{"compound": "VO2F", "space_group": "Cc", "method": "r²SCAN+U", "rigidity modulus [GPa]": 43, "E [GPa]": 88}
{"compound": "trigonal B₃AsSe₂", "space_group": "#156", "method": "r²SCAN+rVV10", "average volume per atom [A^3/atom]": 15}
{"compound": "tetragonal ZnGa₂SiAs₄", "space_group": "#121", "method": "r²SCANh", "formation energy [eV atom⁻¹]": -0.4}
{"compound": "orthorhombic BaSi₂", "space_group": "#62", "system": "temperature: 300", "method": "Boltzmann equation in r²SCAN", "average κL (r2SCAN, 300 K) [W m-1 K-1]": 1.45, "lowest directional κL at 300 K (r2SCAN, phonon BTE) [W m-1 K-1]": 1.31, "ratio of maximum to minimum directional lattice thermal conductivity at 300 K from the Boltzmann transport equation with the r2SCAN functional": 1.20, "average frequency-normalised phonon linewidth at 300 K (Boltzmann transport, r2SCAN) [%]": 2.34, "wave-like tunneling fraction of the lattice thermal conductivity at 300 K from the Boltzmann transport equation with r2SCAN [%]": 6.74, "experiment": "thermal conductivity 1.55 W/(m K) (293 K)"}
{"compound": "KBa3AgHgBi2", "space_group": "Pmm2", "method": "DFT-HSE06", "remark": "without spin-orbit coupling", "calculated bandgap [eV]": 0.1}
{"compound": "rhombohedral Co₃PtGa₅", "space_group": "#160", "method": "DFT-r2SCAN", "net magnetic moment μ [μB per atom]": 0.0}
{"compound": "orthorhombic Cs₃CuO₃", "space_group": "#61", "method": "r²SCAN+U", "B0 [GPa]": 30}
{"compound": "hexagonal Sr₂Tl", "space_group": "#189", "method": "DFT-r2SCAN", "calculated bandgap [eV]": 0.0}
{"compound": "Li6Sn4S5", "space_group": "C2/m", "system": "(510) surface", "method": "r²SCAN+rVV10", "ionization potential (IP) [eV]": 4.4}
{"compound": "Zn4Si10O23F2", "space_group": "C2", "method": "DFT-r2SCAN", "average volume per atom [A^3/atom]": 14}
{"compound": "zinc-blende BAs", "method": "r²SCAN+rVV10", "crystal density [g/cm3]": 5.23, "energy above the convex hull of competing phases [meV per atom]": 7, "atomisation energy per atom [eV atom⁻¹]": 4.80, "experiment": "density 5.22 g/cm³ (zincblende, 300 K)"}
{"compound": "rhombohedral Nb₆N₇", "space_group": "#148", "method": "DFT-PBEsol", "net magnetic moment μ [μB per atom]": 0.0}
{"compound": "monoclinic As₂SeS₂", "space_group": "#14", "method": "r²SCAN's bands fitted to HSE06's (with spin-orbit coupling)", "band gap used in the calculation (HSE06 with spin-orbit coupling) [eV]": 1.80}
{"compound": "tetragonal ZnGa₂GeAs₄", "space_group": "#121", "method": "DFT-HSE06", "calculated bandgap [eV]": 1.2}
{"compound": "triclinic Rb₂I₄O₁₁", "space_group": "#1", "method": "DFT-HSE06", "calculated bandgap [eV]": 4.4}
{"compound": "211 MAX phase Hf₂AlC", "method": "Ziman's formula (on r²SCAN's electron-phonon coupling, with PBEsol's spin-orbit correction)", "d ln ρe-ph/dT at T = 300 K (r2SCAN, SOC-corrected where applicable) [% per K]": 0.388}